Computed values

[binary-encounter-Bethe (BEB) theory on G0W0 levels//ωB97X-D3(BJ)] gaseous Hf(NH2)(NMe2)2, name: amidobis(dimethylamido)hafnium (remark: not checked against measurements): electron-impact ionisation rate coefficient for Maxwellian electrons at kT = 2 eV = 2.6e-15 m³/s, electron-impact ionisation rate coefficient for Maxwellian electrons at kT = 3 eV = 1.2e-14 m³/s, electron-impact ionisation rate coefficient for Maxwellian electrons at kT = 5 eV = 5.2e-14 m³/s, electron-impact ionisation rate coefficient for Maxwellian electrons at kT = 10 eV = 2.1e-13 m³/s
[binary-encounter-Bethe (BEB) theory on G0W0 levels//ωB97X-D3(BJ)] gaseous W(CO)4(NH3), name: amminetetracarbonyltungsten (remark: not checked against measurements): σ_ion (total, electron impact, 8 eV) = 0.350 Å², σ_ion (total, electron impact, 10 eV) = 1.67 Å², σ_ion (total, electron impact, 12 eV) = 2.85 Å², σ_ion (total, electron impact, 15 eV) = 4.59 Å², σ_ion (total, electron impact, 20 eV) = 8.99 Å², σ_ion (total, electron impact, 30 eV) = 15.6 Å²
[r2SCAN] hafnium zirconate (space group No. 7), Rh replacing Hf, N↑ − N↓ equivalent to 1 μB at q = 0 and 0 μB at q = -1 (remark: such energies were too low in their lab check): classical (Franck-Condon) emission energy for radiative electron capture at charge 0 = 2.22 eV, vertical photoionization energy for electron emission from charge state -1 = 3.86 eV
[HSE06] wurtzite ZnO (space group P63mc), Se on O's site, net spin 1 μB at charge +1 and 0 μB at charge 0 (remark: such energies were too low in their lab check): classical (Franck-Condon) emission energy for radiative electron capture at charge +1 = 1.62 eV, vertical optical transition energy for hole ionization at q = +1 = 0.92 eV
[rev-vdW-DF2] *Ir(CH₂CHCH₂)₃ → *Ir(CH₂CHCH₂)₂(CH₂CHCH) + *H on NH*-precovered Ir(111), 5.6 NH* nm⁻², 1.61 nm² of surface per periodic cell (remark: the layer has a lower arrangement that the search missed; the search may have missed a lower arrangement of the layer): length of the breaking C-H bond in the transition state = 1.58 Å, ν‡ (magnitude of the imaginary frequency, fixed slab) = 867 cm^-1, q_ads(TS), net Bader charge = -0.07 e, ΔE_ZPE‡ for the forward reaction = -0.17 eV
[HSE06 ΔSCF on r²SCAN geometries] amorphous Ga-Zn-O with Ga:Zn = 1:5, O atom (neighbours Zn at 2.01 Å (which has 4 O), Zn at 2.01 Å (4 O), Zn at 2.02 Å (4 O), Zn at 2.06 Å (4 O)), defect-free quenched configuration #4 (remark: not checked against measurements; a learned potential made the glass): O 1s chemical shift in binding energy, referenced to the average of all O sites in the defect-free film = 0.12 eV
[HSE06 ΔSCF on r²SCAN+rVV10 geometries] unterminated 4H-SiC(112̄0) surface, O atom (in CH3O; bonded to C, and to Si of the surface) of reacted MeOH (split into CH3O (on Si) and H (on C)), adsorption density 0.93 nm⁻² (remark: not checked against measurements; other products may be lower): O 1s core-level shift relative to O bonded to H and C in gas-phase methanol = -2.53 eV
[r²SCAN on HSE06 geometries] corundum (aluminium oxide), F replacing O adjacent to Cl replacing O, charge -1, spin 1/2, about C1 symmetry, nucleus: F with 3 Al at 1.80 to 2.03 Å and 1 O at 2.06 Å, part of the defect, 1.8 Å from the atom with the most spin (remark: this charge is never the stable one; in a test radical the isotropic part was over 25% off the all-electron value): isotropic ¹⁹F hyperfine coupling constant = 39.3 MHz, anisotropic hf coupling A_aniso of ¹⁹F (A∥ = A_iso + 2A_aniso) = 56.5 MHz
[rev-vdW-DF2] Ti(CH₃)Cl₂* → TiCl₂* + CH₃* on N/Ti-terminated TiN(100) (remark: this method missed its lab check): Ea from the adsorbed reactant = 1.23 eV
[RPBE//rev-vdW-DF2] reaction Ru(CH3)Cp(CO)2* → Ru(CH2)Cp(CO)2* + H* on Ru(0001) precovered with 7.5 CO per nm², 1.59 nm² of surface per periodic cell (remark: the reactant is unbound in this method, so this means little): Ea from the adsorbed reactant = 0.48 eV
[r²SCAN ΔSCF] amorphous InGaZnO_x (In/Ga/Zn molar ratio 2/3/1), hydroxyl's O at interstitial H (charge +1) (remark: a learned potential made the glass; without the cell's charged background, about 0.2 eV higher per unit of positive charge; some sites aren't minima in HSE06; some sites include a lasting rearrangement of the glass): average O 1s BE shift for the 9 sites with 1 In and 1 Ga nearest neighbors (vs. the O mean in the defect-free film) = 1.35 eV, average O 1s BE shift for the 3 sites with 1 In and 2 Ga nearest neighbors (vs. the O mean in the defect-free film) = 1.56 eV, avg. ΔBE(O 1s) (4 sites bonded to 1 In + 1 Ga + 1 Zn, vs. mean O BE of the defect-free film) = 1.29 eV
[r²SCAN-D4//ωB97X-D3(BJ)] gas-phase dissociative ionization e⁻ + Fe(chd)(CO)3 → Fe(chd)(CO)2 + CO⁺ + 2 e⁻, chd: 1,3-cyclohexadiene (remark: not checked against measurements; the double hybrid and the other functionals disagree; a ground state's spin is unsure): thermodynamic threshold (T = 0 K) = 16.05 eV